- P-4m2 Si3Ge containing P_Ge substitutional defects at 2.5×10²⁰ cm⁻³ (2.08% of all Ge sites), neutral dopants arranged periodically in an ordered alloy, fixed undoped r2SCAN cell, without spin-orbit interaction: TASK on r2SCAN geometries (remark: the same calculation in HSE06 missed its lab check) computed carrier-induced bandgap shift at matched electron density (undoped host, uniform neutralising background) -0.010 eV
- SiGe (F-43m) with Bi replacing 0.926% of the Si atoms (2.2×10²⁰ cm⁻³), neutral dopants arranged periodically in an ordered alloy, fixed undoped r2SCAN cell, without spin-orbit interaction: r²SCAN (remark: the same calculation in HSE06 missed its lab check) computed carrier-induced bandgap shift at matched electron density (undoped host, uniform neutralising background) -0.002 eV, electron optical effective mass (undoped host, same electron concentration, jellium background) 0.315 m_e, unscreened plasma frequency of the undoped host with the same number of electrons in a jellium background 0.974 eV